crystal, symmetry, functional, electronic DOS in a window of about ±0.2 eV centered on the Fermi energy [states/eV per atom], Drude plasma energy ħω_p averaged over directions [eV], basal-plane Drude plasma energy ħω_p [eV], orientation-averaged ρλ product [10⁻¹⁶ Ω m²], ab-plane ρ × λ [10⁻¹⁶ Ω m²], product of resistivity and electron mean free path along the c direction [10⁻¹⁶ Ω m²]
Al₂AgTi, "P3m1, trigonal", GGA-PBE, 0.946, 3.632, 3.794, 11.40, 10.10, 15.32